harmonic transition-state theory on r2SCAN+rVV10//rev-vdW-DF2 run on the reaction C2H6* → C2H5* + H* on Si-terminated MnP-type RhSi(011) (axes b < a < c) (remark: the same calculation in rev-vdW-DF2 missed its lab check on barriers) finished: log10 of the forward rate coefficient in s⁻¹ at 200 °C = 1.1, log10 of the forward rate coefficient in s⁻¹ at 300 °C = 2.9, log10 of the forward rate coefficient in s⁻¹ at 400 °C = 4.1, log10 of the backward rate constant in site⁻¹ s⁻¹ at 300 °C and unit coverages = 0.3, log10 γ at 300 °C, γ = reaction probability per gas-surface collision = -8.7
r2SCAN+rVV10 run on HfCl4 on β-Si3N4(0001) with 6.0 Cl and 6.0 NH per nm², 0.67 intact molecules per nm² finished: net Bader charge of the adsorbate = 0.01 e, adsorbate-induced shift of the vacuum level = -0.03 eV
PBEsol ΔSCF on r2SCAN geometries run on monoclinic HfO2, interstitial Ta, charge -1, atom: Ta with 6 O at 2.09 to 2.34 Å and 4 Hf at 2.61 to 2.85 Å, part of the defect (remark: such values missed their lab check, which had only other elements; the frozen core may make Ta's shifts 10 to 20% too large) finished: Ta 4f core-level binding energy shift relative to substitutional Ta on the Hf site in charge state +1 = -5.12 eV
DD-r2SCAN run on hexagonal La2O3 [P-3m1], Mn at the La position, N↑ − N↓ equivalent to 4 μB at q = 0 and 5 μB at q = -1 (remark: one vibration describes it poorly; such values missed their lab check) finished: dimensionless Huang–Rhys coupling constant S for the defect relaxing in charge state 0 from its charge -1 geometry = 48, 1D effective phonon energy ħΩ, charge 0, 0/-1 CCD = 36 meV, dimensionless Huang–Rhys coupling constant S for the defect relaxing in charge state -1 from its charge 0 geometry = 94, 1D effective phonon energy ħΩ, charge -1, 0/-1 CCD = 25 meV, PL FWHM (0 K, electron capture, initial charge 0) = 0.48 eV
r²SCAN run on tetragonal P42/nmc phase of HfO2 with Sn on 6.25% of the cation sublattice and charge-uncompensated vacancies on 3.12% of the O sublattice, unstressed, disorder represented by a single Hf30Sn2O62 quasirandom cell (remark: not checked against measurements; the tetragonal cell is distorted, and is tetragonal only on average; the cell is held, and may deform if free) finished: mean high-frequency relative permittivity = 4.86
a mean-field microkinetic model on r2SCAN+rVV10//rev-vdW-DF2 (worse than guessing on published processes) run on Ir deposition on the (111) face of Ir via thermal ALD half-cycles of Ir(acac)3 and (CH3)2NNH2, doses: 10 Pa for 2 s then 100 Pa for 10 s, with 5 s purges, acac: acetylacetonate (remark: this model missed its lab check; the model has no sink for the precursor's carbon, so any that stays limits growth; no growth of Ir, with solid C favoured; that may be false, as this functional puts deposition too far uphill) finished: net Ir gain per ALD cycle at a substrate temperature of 100 °C = 0.00 atoms/nm², net Ir gain per ALD cycle at a substrate temperature of 200 °C = 0.0059 atoms/nm²
HSE06 ΔSCF on r2SCAN geometries run on 2H-WS2 [P63/mmc], Se on S's site, 2H polytype, at the measured lattice, charge 0, atom: S with 3 W at 2.40 Å, 3.4 Å from the defect (remark: such values missed their lab check, which had only other elements) finished: S 2p binding energy shift with respect to the pristine bulk = 0.03 eV
DLPNO-CCSD(T)/CBS//B3LYP-D4 plus ωB97M-V/SMD solvation run on wet-etch step in which liquid water breaks the Si-H bond of the silicon model cluster Si(SiH3)3-H, 3 additional explicit water molecules, pure water, associative mechanism (remark: this method missed its lab check) finished: ΔG(separated reactants → reactant complex) at 25 °C = 24.3 kJ mol⁻¹, ΔG(INT) vs. separated reactants (adduct, 25 °C) = 143.2 kJ mol⁻¹, G_rel of TS2 (Si-H scission, 2 H transfers, T = 25 °C, isolated reactants as zero) = 160.9 kJ mol⁻¹, relative Gibbs energy of the post-reaction complex (25 °C, separated reactants as zero) = -16.0 kJ mol⁻¹
r2SCAN ΔSCF on r2SCAN+rVV10 geometries run on clean m-ZrO2(-111), C atom (in C2H6N; bonded to 3 H and N; one of 2 alike) of the adsorbed product of the step Hf(NMe2)4 → Hf(NMe2)3* + NMe2*, at a coverage of 0.75/nm² (remark: not checked against measurements; the product may have lower forms) finished: C 1s binding energy shift relative to C bonded to 3 H and one N in gas-phase TDMAH = -1.20 eV, carbon 1s chemical shift (initial-state part, relative to carbon bonded to 3 H and N in TDMAH vapour) = -0.06 eV, C 1s final-state shift referenced to C bonded to 3 H and N in gaseous TDMAHf = -1.14 eV
ωB97M-V//ωB97X-D3(BJ) run on gaseous PdCl2, name: palladium dichloride finished: Cl 3p character of the orbital vacated on vertical ionization = 72 %, Pd 4d character of the orbital vacated on vertical ionization = 27 %, √⟨r²⟩ of the orbital emptied upon vertical ionization = 2.1 Å
r2SCAN ΔSCF run on In-Ga-Zn oxide (amorphous, 3:2:1 metal atomic ratio), nearest metal to an H on metal at an O vacancy holding one H (charge +1) (remark: not checked against measurements; a learned potential made the glass; some sites include a lasting rearrangement of the glass) finished: 1σ spread of the In 3d core-level binding-energy shift over 5 sites where that atom is In = 0.35 eV
B3LYP-D4/C-PCM with no outer waters run on aqueous [Cd(C6H4O2)(H2O)3], distorted square pyramidal, singlet, ligand bound by 2 phenolic O; ligand, in any protonation state: catecholate finished: shortest bond length from Cd to the ligand's phenolic O = 2.197 Å, longest bond length from Cd to the ligand's phenolic O = 2.202 Å, min. Cd–water bond length = 2.345 Å, length of the longest cadmium–water bond = 2.355 Å
r2SCAN + T-matrix and Boltzmann transport run on alpha-Al2O3 [R-3c], N at the O position, charge q = 0, spin moment 1 μB, orientationally averaged (remark: this method missed its lab check; leaves out scattering by the defect's spin or reorientation) finished: κL at 300 K with 1 × 10¹⁷ defects/cm³ = 39.5 W m⁻¹ K⁻¹, κL at 300 K with 1 × 10¹⁸ defects/cm³ = 39.5 W m⁻¹ K⁻¹, lattice thermal conductivity at 300 K for a defect concentration of 1 × 10¹⁹ cm⁻³ = 39.4 W m⁻¹ K⁻¹, κph (T = 300 K, N_def = 1 × 10²⁰ cm⁻³) = 38.4 W m⁻¹ K⁻¹, lattice thermal conductivity κL (300 K, 1e21 defects/cm³) = 32.4 W m⁻¹ K⁻¹
scalar-relativistic r2SCAN run on single gas-phase pair of neutral P and Hf atoms, lowest-lying state found, unrestricted orbitals finished: net number of unpaired electrons at 1.2 Å = 3, net number of unpaired electrons at 1.6 Å = 1, net number of unpaired electrons at 1.8 Å = 1, net number of unpaired electrons at 2 Å = 1
B3LYP-D4/C-PCM run on reaction intermediate for cleavage of the Ge–Si bond in Ge(SiH3)(OH)2-SiH3 (SiGe cluster model) by NH3 in aqueous solution, 3 further explicit waters, etchant at 1 mol/L, direct path with no adduct; at this point: with the bond broken and a new group on the center finished: Ge–Si distance to the leaving group = 4.126 Å, new Ge–N bond length = 1.972 Å, bond angle between the newly attached and departing groups = 122 degrees
PBE0-D3(BJ)/SMD//B3LYP-D4 run on the aqueous cleavage of the Si-O bond of Si(OSiH3)2(CH3)-OSiH3 (a cluster model of a low-k organosilicate) by OH⁻, 3 further explicit waters, etchant at 1 mol/L, associative path (remark: this method missed its lab check) finished: free energy of activation ΔG_act (25 °C, max. rise from reactants or any prior minimum) = 65.1 kJ mol⁻¹, log10 of the Eyring rate constant per bond (s⁻¹) at 25 °C and 1 M etchant = 1.4